When LaOS(111) with an AlAs(110) overlayer is calculated with r2SCAN+rVV10 with HSE06 band edges, the barrier height for holes going from AlAs to LaOS is -1.10 eV and the barrier height for electrons going from LaOS to AlAs is -1.63 eV.

When TiS3(001) with a rhombohedral BaTiO3(11-20) overlayer is calculated with r2SCAN+rVV10 with HSE06 band edges, the barrier height for holes going from BaTiO3 to TiS3 is -1.26 eV and the barrier height for electrons going from TiS3 to BaTiO3 is 1.32 eV.

We ran r2SCAN+rVV10 with HSE06 band edges on I41/amd NbBO4(100) on Cmcm BaPdS2(110) and found that its barrier height for holes going from NbBO4 to BaPdS2 is -3.40 eV and its barrier height for electrons going from BaPdS2 to NbBO4 is -0.300 eV.

We ran r2SCAN+rVV10 with HSE06 band edges on SrTiO3(100) with a MgSe(100) overlayer, fit 2 and found that its barrier height for holes going from MgSe to SrTiO3 is 2.34 eV and its barrier height for electrons going from SrTiO3 to MgSe is 1.54 eV.